W₂ScCsO₈ (P-3m1, #164) / HSE06 hybrid DFT / calculated band gap: 5.8 eV
Sn₄Sr₂Te₅S (C2/m, #12) / HSE06 hybrid DFT / calculated band gap: 0.9 eV
AlY₂Si₂ (Immm, #71), +0.5% biaxial strain in the (001) plane / SCAN+rVV10 / calculated band gap: 0.0 eV
Zr₂Ta₂GeSi (P4mm, #99), on the lattice of Ta2V2GeSi / HSE06 hybrid DFT / calculated band gap: 0.0 eV
L21 SnCuRh₂ / rev-vdW-DF2 / calculated band gap: 0.0 eV
RbLiZrF6 (P312) / HSE06 hybrid DFT / calculated band gap: 9.4 eV
CdCu₂SiSSe₃ (Cm, #8) / HSE06 hybrid DFT / calculated band gap: 1.7 eV
hexagonal CdS, -2% uniaxial strain along [11-20] / RS-DDH / calculated band gap: 2.2 eV; vs measured: unstrained CdS (P63mc): band gap 2.53 eV (298 K)
In₂CuPSe₂ (I-4m2, #119), at 8 GPa / GW (G₀W₀@HSE06) / calculated band gap: 0.9 eV
Si6CSn2Ge3 (C2), -1.6% biaxial strain in the (001) plane / optB86b-vdW / calculated band gap: 0.0 eV
rock-salt NaCl (Fm-3m) / HSE06 hybrid DFT / calculated band gap: 6.5 eV; vs measured: band gap 9.1 eV
Ni₃Ti₂ZrSi₃ (P3m1, #156) / WC / calculated band gap: 0.8 eV
InAlN2 (I-42d) / revPBE0 / calculated band gap: 3.2 eV; vs measured: Al0.5In0.5N (alloy, wurtzite, P63mc): optical gap 2.56 eV (film, sputtered on sapphire, degenerate n-type 10^20-10^21 cm-3, Burstein-Moss shifted)
HgSb2Se2Cl2 (C2/m), +2.4% biaxial strain in the (001) plane / GW (G₀W₀@PBE) / calculated band gap: 1.5 eV
AuLaO₂ (R-3m, #166), at 8 GPa / TM / calculated band gap: 2.5 eV
LaMg₄Si₃ (P4/mmm, #123), on the lattice of Mg4LaGa3 / HSE06 hybrid DFT / calculated band gap: 0.0 eV